Simulation summary

Crystal & Space group & Case & Method & Remark & Result \\
\hline
Sr2Ta2Ir4Ga & C2/m & - & PBE & - & density of states within about 0.2 eV of the Fermi energy 0.507 states/eV per atom \\
monoclinic Bi$_2$Sn$_2$Li$_3$ & C2/m & - & PBE & - & density of states within about 0.2 eV of the Fermi energy 0.391 states/eV per atom \\
tetragonal Si$_2$CGe & P-4m2 & - & PBEsol & - & density of states within about 0.2 eV of the Fermi energy 0.222 states/eV per atom; average electron speed at the Fermi level 5.206 10⁵ m/s; C$_{11}$ 131.5 GPa; C$_{12}$ 134.6 GPa; C$_{13}$ 93.61 GPa; C$_{33}$ 223.7 GPa \\
tetragonal SbO$_2$F & P4$_2$/mmc & - & PBEsol & - & density of states within about 0.2 eV of the Fermi energy 0.187 states/eV per atom \\
hexagonal Ba$_6$LiNaN$_2$ & P-6m2 & ε$_{biax}$ = +3% in the (0001) plane & r2SCAN & - & density of states within about 0.2 eV of the Fermi energy 0.667 states/eV per atom \\
orthorhombic SiC & Pmma & - & LDA & - & density of states within about 0.2 eV of the Fermi energy 0.209 states/eV per atom; average electron speed at the Fermi level 7.688 10⁵ m/s \\
NiAs-type ScTe & - & ε$_{biax}$ = +3% in the (0001) plane & PBE & - & density of states within about 0.2 eV of the Fermi energy 0.814 states/eV per atom; strain energy 7.802 meV per atom; average in-plane stress (σ$_{xx}$ + σ$_{yy}$)/2 (tensile > 0) 1.679 GPa \\
hexagonal Hf$_3$C$_2$ & P6$_3$/mmc & at 1.5 GPa & rVV10 & - & density of states within about 0.2 eV of the Fermi energy 0.276 states/eV per atom \\
tetragonal ZnPdMn$_2$ & P4/mmm & ε$_{biax}$ = +2.4% in the (001) plane & PBEsol & not the ground state & density of states within about 0.2 eV of the Fermi energy 0.643 states/eV per atom; average electron speed at the Fermi level 4.364 10⁵ m/s; spin polarisation near the Fermi level -40.25 %; max. atomic spin moment m$_s$ 3.685 Bohr magnetons \\
rhombohedral TaTiC$_2$ & R-3m & keeping the ZrTaC$_2$ lattice & PBE & - & density of states within about 0.2 eV of the Fermi energy 0.350 states/eV per atom; average electron speed at the Fermi level 5.951 10⁵ m/s \\
orthorhombic ordered Zr$_{0.5}$Hf$_{0.5}$N & Pmmn & - & SCAN & - & density of states within about 0.2 eV of the Fermi energy 0.264 states/eV per atom \\
trigonal FeVC & P3m1 & at 2 GPa & PBEsol & - & density of states within about 0.2 eV of the Fermi energy 1.029 states/eV per atom; average electron speed at the Fermi level 2.232 10⁵ m/s; spin polarisation near the Fermi level -0.06 %; max. atomic spin moment m$_s$ 0.714 Bohr magnetons \\